1. CrP2Se6 (R3): r²SCAN+rVV10 bulk modulus 23 GPa
2. hexagonal Ag1 Ga1 Sr1 (P-6m2, hexagonal): r2SCAN meta-GGA mean Bader basin volume (Sr) 20.1 Å³, mean Bader basin volume (Ag) 29.5 Å³, mean Bader basin volume (Ga) 27.7 Å³
3. tetragonal At4 Cu1 In1 (I-4, tetragonal): r²SCAN+rVV10 quadrupole coupling size (In) 8.80 MHz, highest NQR line (In) 1.47 MHz, field gradient Vzz (At) 110 ×10²¹ V/m², field gradient's asymmetry (At) 0.67
4. monoclinic C16H20N2O (C2, monoclinic): r²SCAN+rVV10 mean Bader basin volume (C) 10.1 Å³, mean Bader basin volume (H) 6.7 Å³, mean Bader basin volume (O) 17.3 Å³, mean Bader basin volume (N) 13.6 Å³
5. orthorhombic Hf1 Ni1 S3 Sn1 (Cmcm, orthorhombic): r²SCAN+rVV10 shifted to the HSE06 gap refractive index at 589 nm (along a) 4.60, refractive index at 589 nm (along b) 4.22, refractive index at 589 nm (along c) 5.16
6. hexagonal In3 La3 Pb2 Rh1 (P-62m, hexagonal): r2SCAN meta-GGA energy of formation -0.76 eV/atom
7. orthorhombic Ba1 Mg1 Pt1 Zn2 (Imm2, orthorhombic): r2SCAN meta-GGA states at the Fermi level per eV per atom of its element (Ba 5d) 0.76, states at the Fermi level per eV per atom of its element (Pt 5d) 0.17, states at the Fermi level per eV per atom of its element (Zn 3d) 0.007
8. monoclinic As1 Pd8 S2 (C2/m, monoclinic): r2SCAN meta-GGA resistivity times mean free path along worst axis 30.7 ×10⁻¹⁶ Ω m²
9. orthorhombic Cr1 In1 Se4 Zn1 (Imma, orthorhombic): r²SCAN shifted to the HSE06 gap computed onset above band gap 0.26 eV, onset of direct absorption at 10 per μm 2.33 eV, direct absorption at 589 nm 3.9 per μm, efficiency of an ideal solar cell 0.5 μm thick by direct absorption 21.3 %
10. afwillite (Ca3Si2O6(OH)2·2H2O): r2SCAN meta-GGA energy above hull 0.0 meV/atom, cohesive energy 5.11 eV/atom, density 2.67 g/cm³; vs expt.: density 2.64 g/cm³ (afwillite, single crystal, 298 K)
11. tetragonal Fe1 In1 Rh4 Zn2 (P4/mmm, tetragonal): r2SCAN meta-GGA electrons per atom (filled shells, Fe 3d) 6.4, band centre from the Fermi level (filled shells, Fe 3d) -3.68 eV, electrons per atom (filled shells, Rh 4d) 8.6, band centre from the Fermi level (filled shells, Rh 4d) -2.22 eV, electrons per atom (filled shells, Zn 3d) 10, band centre from the Fermi level (filled shells, Zn 3d) -6.90 eV
12. brianite (Na2CaMg(PO4)2): r2SCAN meta-GGA electrons per atom (filled shells, P 3p) 1.0, band centre from the valence band top (filled shells, P 3p) -4.73 eV, electrons per atom (filled shells, O 2p) 5.2, band centre from the valence band top (filled shells, O 2p) -2.42 eV
13. monoclinic As4 Hf1 Ni4 Ti1 Zr1 (Pm, monoclinic): r2SCAN meta-GGA mean Bader charge (Hf) 1.68 e, mean Bader charge (Zr) 1.65 e, mean Bader charge (Ti) 1.40 e, mean Bader charge (Ni) -0.20 e, mean Bader charge (As) -0.99 e
14. tetragonal Pt2 Rh1 Ta1 (P4/mmm, tetragonal): r2SCAN meta-GGA plasma frequency 2.73 eV, rms Fermi velocity 4.91 ×10⁵ m/s, resistivity times mean free path 38.0 ×10⁻¹⁶ Ω m², lowest plasma frequency 2.53 eV, highest plasma frequency 3.10 eV, resistivity times mean free path along best axis 31.1 ×10⁻¹⁶ Ω m²
15. tetragonal Bi1 F1 O2 Zn1 (P4mm, tetragonal): HSE06 hybrid DFT computed least direct gap 3.87 eV, computed band gap with spin-orbit coupling 2.40 eV, computed least direct gap with spin-orbit coupling 3.55 eV
16. monoclinic Au1 La1 Pt1 (C2/m, monoclinic): r2SCAN meta-GGA nearest neighbours (Pt–Pt) 2.71 Å, nearest neighbours (Pt–Au) 2.78 Å, nearest neighbours (La–Pt) 2.99 Å
17. hexagonal C2 Sb1 Y3 (P63/mmc, hexagonal): r2SCAN meta-GGA site moments (C) 0.15 μB
18. CuNbF6 (P-31c): r²SCAN with spin–orbit coupling valence spin splitting 0.00 meV, valence spin splitting coefficient α 0.00 eV Å, conduction spin splitting 0.00 meV, conduction spin splitting coefficient α 0.00 eV Å
19. tetragonal Ge1 O6 Sn1 V1 (P42nm, tetragonal): HSE06 hybrid DFT sizes of the largest moments within atomic spheres (V) 0.82 μB
20. orthorhombic La3 O8 Pu1 (Cmcm, orthorhombic): r2SCAN meta-GGA net moment 0.00 μB/atom
21. tetragonal Au2 Pb1 Yb2 (P4/mbm, tetragonal): r2SCAN meta-GGA states at the Fermi level per eV per atom of its element (Yb 5d) 0.37, states at the Fermi level per eV per atom of its element (Yb 4f) 1.12, states at the Fermi level per eV per atom of its element (Au 5d) 0.052, states at the Fermi level per eV per atom of its element (Pb 6s) 0.038, states at the Fermi level per eV per atom of its element (Pb 6p) 0.51
22. orthorhombic Cr3 O24 Ta8 (Pmm2, orthorhombic): r²SCAN+U net spin moment (with spin-orbit coupling) 3.00 μB per formula unit
23. Ba6PdP2 (C2/m): r²SCAN+rVV10 electrons outside the atoms per formula unit 0.47
24. rhombohedral F6 Ta1 V1 (R-3m, rhombohedral): r²SCAN+U Curie temperature 47 K, mean field temperature 71 K, Curie Weiss temperature -71 K, magnon bandwidth 43 meV, spin wave stiffness 79 meV Å², exchange stiffness 0.48 pJ/m